Simulation summary

Q: What does Stillinger-Weber (force field) give for ordered ZnSe0.5Te0.5 [R3m, rhombohedral] (+2% (0001) biaxial strain)?
A: The E_strain is 8.736 meV per atom and the mean in-plane stress σ∥ (positive = tensile) is 2.583 GPa.